Computed values

1. YPtNi [P-62m]: r2SCAN density of states N(E) averaged over approximately E_F ± 0.2 eV 0.531 states/eV per atom
2. BaPd8P2 [C2/m], (001) face, 15.0 Å film: PBEsol density of states N(E) averaged over approximately E_F ± 0.2 eV 0.363 states/eV per atom
3. BaPd2Ga [R-3m], (11-20) face, 13.1 Å film: PBEsol density of states N(E) averaged over approximately E_F ± 0.2 eV 0.541 states/eV per atom
4. MgGa [Cmcm]: TM density of states N(E) averaged over approximately E_F ± 0.2 eV 0.309 states/eV per atom, Fermi-surface average of v_F 9.632 10⁵ m/s